Q: What does r2SCAN give for the Ca2Th3Ge3C (0001) surface (No. 193)?
A: The work function φ is 2.8 eV.

Task: estimate the r2SCAN result for a (112) slab of SmRh2Ge2 (samarium rhodium germanide) (No. 129).
Answer: work function φ 4.1 eV

Task: estimate the r2SCAN result for a (041) slab of YPbSnGe (yttrium lead tin germanide) (No. 63).
Answer: work function φ 4.0 eV

Task: estimate the r2SCAN result for a (100) slab of La3Pd3O11 (lanthanum palladium oxide) (No. 201).
Answer: work function φ 4.7 eV

Task: estimate the r2SCAN result for the (110) surface of Hf3NiPt2 (Cmcm) (no spin).
Answer: work function φ 4.2 eV

Q: What does r2SCAN give for the (151) surface of FeCo2BeSi2 (Cmmm)?
A: The work function φ is 4.9 eV.

Task: estimate the r2SCAN result for a (110) slab of FeCoB8 (iron cobalt boride) (No. 10).
Answer: work function φ 4.9 eV

Task: estimate the r2SCAN result for a (010) slab of Os-Ir compound OsIr2 (No. 71).
Answer: work function φ 4.9 eV

Task: estimate the r2SCAN+rVV10 result for a (213) slab of Rh-Cu-In compound Rh5CuIn6 (No. 59).
Answer: work function φ 4.7 eV

Task: estimate the r2SCAN result for a (130) slab of Pt-Al compound Pt4Al (No. 87).
Answer: work function φ 5.2 eV

Task: estimate the r2SCAN result for a (11-20) slab of Co5Ge (cobalt germanide) (No. 164).
Answer: work function φ 4.8 eV

Task: estimate the PBEsol result for a (112) slab of Ni2CuSi (nickel copper silicide) (No. 139) (non-spin-polarized).
Answer: work function φ 5.1 eV

Task: estimate the r2SCAN result for a (001) slab of Zr2Ta2C3 (zirconium tantalum carbide) (No. 12).
Answer: work function φ 3.9 eV

Task: estimate the PBEsol result for a (010) slab of TiReB3 (titanium rhenium boride) (No. 63).
Answer: work function φ 4.7 eV

Q: What does r2SCAN give for a (100) slab of Sr5Ge2 (strontium germanide) (No. 15)?
A: The work function φ is 2.6 eV.

Q: What does r2SCAN give for a (001) slab of AgNiO2 (silver nickel oxide) (No. 59)?
A: The work function φ is 4.4 eV.

Q: What does r2SCAN give for a (103) slab of Nb3GaSi5 (niobium gallium silicide) (No. 63)?
A: The work function φ is 4.2 eV.

Q: What does r2SCAN give for a (100) slab of AlIr2O6 (aluminum iridium oxide) (No. 14)?
A: The work function φ is 5.3 eV.

Task: estimate the r2SCAN result for a (110) slab of PrRuGe2 (praseodymium ruthenium germanide) (No. 63).
Answer: work function φ 3.1 eV

Task: estimate the r2SCAN result for a (131) slab of Pd4Si (palladium silicide) (No. 65).
Answer: work function φ 5.0 eV

Q: What does r2SCAN give for the LiTi2SiO2 (10-12) surface (No. 194)?
A: The work function φ is 3.7 eV.

Q: What does r2SCAN give for a (0001) slab of Ti4Au3N2 (titanium gold nitride) (No. 194)?
A: The work function φ is 4.2 eV.

Task: estimate the r2SCAN+rVV10 result for the Ba8MgMn2Pd8Zn (001) surface (No. 10).
Answer: work function φ 2.6 eV

Task: estimate the r2SCAN result for a (0001) slab of Hf6Pt8N3 (hafnium platinum nitride) (No. 147).
Answer: work function φ 4.7 eV